compound, space group, functional, O quadrupolar coupling constant CQ (absolute value) [MHz], highest ν_NQR(O) [MHz], EFG tensor eigenvalue Vzz for Cl [×10²¹ V/m²], ηQ(Cl), Cl quadrupolar coupling constant CQ (absolute value) [MHz], highest ν_NQR(Cl) [MHz]
C10H12Cl2CuN4O2, P-1, r2SCAN+rVV10, 10.4, 2.96, 12.1, 0.38, 23.9, 12.2